Simulation summary

Crystal; Case; Method; Remark; Result
a bilayer of GaSe-type GaInS2 (S-Ga-In-S from the bottom) on ZrS2 in AbC BaaB stacking; sites lettered from the bottom, anions in capitals, strained to a common lattice; HSE06-D3(BJ) on r²SCAN+rVV10 geometries; "not checked against measurements; sensitive to the layer spacing, which this method didn't relax"; energy relative to AbC AccA stacking 10.53 meV per unit cell
bilayer of GaSe-type GaInS2 (S-In-Ga-S from the bottom) on SnSe2 midway between AbC AccA and AbC BaaB stacking; site letters run upward, cations lowercase and anions uppercase, layers constrained to equal in-plane lattice constants; r²SCAN+rVV10; not checked against measurements; "energy relative to AbC AccA stacking 16.70 meV per unit cell; spacing of the atomic planes bounding the van der Waals gap 3.259 Å; electrostatic potential step Δφ across the slab (vacuum above minus below) 324.4 mV"
bilayer of GaSe-type Ga2SSe (S-Ga-Ga-Se from the bottom) on SnS2 in AbC BaaB stacking; site letters run upward, cations lowercase and anions uppercase, layers constrained to equal in-plane lattice constants; optB86b-vdW; "not checked against measurements; sensitive to the choice of valence shells"; "energy relative to AbC AccA stacking 1.59 meV per unit cell; spacing of the atomic planes bounding the van der Waals gap 3.041 Å"